First-principles data

formula; functional; electric dipole moment [D]
gaseous Ta(NH2NH)(CO)4; ωB97X-D3(BJ); 6.46